Computed values

At the HSE06 on r2SCAN geometries level, a Ga atom (bonded to 4 O; 3.31 Å from the defect) at an O vacancy holding one H (charge +1; as H on metal; the missing O was bonded to 2 Ga and 1 Zn; nearest metals Ga at 1.8 Å, Zn at 2.2 Å, Ga at 2.8 Å, Ga at 3.1 Å and Ga at 3.3 Å) in amorphous oxide of Ga and Zn in the atomic ratio 2:1 (remark: such values missed their lab check; a learned potential made the glass) shows a ⁷¹Ga C_Q of -16.5 MHz.